formula  space group  system  functional  remark  work function φ [eV]
Nb$_4$Mo (110)  I4/m  d$_{slab}$ = 5.1 Å  HSE12  -  3.86
Sr$_4$Ca$_3$Au$_2$ (010)  C2/m  d$_{slab}$ = 4.1 Å  r2SCAN+D4  -  2.48
RuIr (001)  Pmma  d$_{slab}$ = 18.8 Å  PBEsol  -  5.43
HgPF$_6$Br  -  In substituting for Hg (InHg) in a sheet, 25% In doping  LDA  doubtful  7.62
NbSn$_3$S$_8$  C2/m  two-dimensional (2D) nanosheet, 2-layer slab  r2SCAN  doubtful: the cells may differ in a second way, such as a distortion that only some of them made, so their differences needn't come from the stated change  5.79
SrCuGaN (100)  P4/nmm  d$_{slab}$ = 11.2 Å  OFR2  -  2.67
Hf3Si2  P4/mbm  (101) surface, 4.8 Å film  rev-vdW-DF2  -  3.98
Mg$_2$Pd$_3$Sb (11-20)  P-3m1  d$_{slab}$ = 9.1 Å  PBEsol  -  4.16